At the HSE06 on r2SCAN geometries level, an O atom (neighbours Zn at 1.97 Å (which has 4 O), In at 2.09 Å (5 O), In at 2.16 Å (4 O), In at 2.39 Å (6 O); 3.8 Å from the defect) at an O vacancy (charge +1; the missing O was bonded to 2 In, 1 Ga and 1 Zn; nearest metals Ga at 2.2 Å, Zn at 2.2 Å, In at 2.4 Å, In at 2.7 Å and In at 3.2 Å) in amorphous In-Ga-Zn oxide (In:Ga:Zn = 2:1:1) (remark: a learned potential made the glass; this form is never the stable one in HSE06) shows a s-projected atomic spin population (PAW sphere) of 0.013 electrons and an on-site p spin magnetisation within the PAW radius of 0.111 electrons.

At the optB88-vdW//rev-vdW-DF2 level, the reaction Al(Me-amd)(C2H5)* → Al(C2H5)* + Me-amd* on Al/Cu-terminated η2-CuAl(001) (axes b < c < a) (Me-amd: N,N'-dimethylacetamidinate) (remark: this method puts whole depositions too far uphill) shows a reaction energy for separately adsorbed reactants and products of 0.50 eV.

According to PBEsol on HSE06 geometries, a Hf–Li defect pair (Hf_Ga–Li_Ga) in beta-gallia (charge 0, spin 1/2, on the Ga site with 6 O at a mean 2.00 Å and the Ga site with 6 O at a mean 2.00 Å, about C1 symmetry, nucleus: Ga with 6 O at 1.93 to 2.06 Å, 2.06 Å from the atom with the most spin) (remark: the isotropic part lacks core polarization) has a ⁶⁹Ga isotropic hyperfine coupling of -46.5 MHz and a ⁶⁹Ga anisotropic hyperfine parameter b (A∥ = a + 2b) of -0.54 MHz.

At the r²SCAN level, W at the Σ9 (114)[1-10] symmetric tilt grain boundary in fcc Ir (substituting for Ir, 3.19 solute atoms per nm²) (remark: a lower structure may exist) shows a smallest distance between an tungsten atom and any iridium atom of 2.65 Å, a min. W-W interatomic distance, d_min of 2.72 Å, a net Bader charge of the W solute atom of 1.16 e and a GB expansion along the plane normal, referenced to the clean GB of 0.01 Å.

At the rev-vdW-DF2 level, the reaction Al(CH3CH(CH2)CH3)(acac)* → Al(CH3CH(CH2)CH3)* + acac* on Al/Ru-terminated RuAl(110) (acac: acetylacetonate) (remark: this method puts whole depositions too far uphill) shows a reaction energy for separately adsorbed reactants and products of 0.57 eV.

According to r²SCAN, Ti on B's site in cubic BAs [F-43m] (net spin 0 μB at charge +1 and 1 μB at charge 0, in a metastable form at charge 0) (remark: it has rearranged away from the named sites; other motions may carry the capture; such barriers missed their lab check, and real ones can be far lower) has a Marcus barrier for electron capture in charge state +1 of 0.48 eV.

At the ωB97M-V/SMD//B3LYP-D4 with no outer waters level, the aqueous [Au(C2H7NO)2(H2O)]³⁺ ion (square planar, singlet, ligand bound by 1 alcohol OH and 2 amine N, protonated at alcohol O and coordinated alcohol O; ligand, in any protonation state: ethanolamine) shows an E(HOMO) of -11.620 eV, a lowest unoccupied molecular orbital (LUMO) energy (state may be diffuse) of -2.224 eV, a solvation energy ΔE_solv in implicit solvent of -1829.2 kJ/mol and a dipole moment μ about the centre of mass of 6.55 D.

According to r2SCAN on HSE06 geometries, Co on Y's site in cubic Y2O3 [Ia-3] (charge -2, spin 1, on the Y site with 6 O at a mean 2.28 Å, about C1 symmetry, nucleus: O with 4 Y at 2.24 to 2.30 Å, 3.74 Å from the atom with the most spin) (remark: in a test radical the isotropic part was over 25% off the all-electron value) has an isotropic ¹⁷O hyperfine constant A_iso of 2.77 MHz and a ¹⁷O anisotropic hfi parameter (A∥ − a)/2 of 0.42 MHz.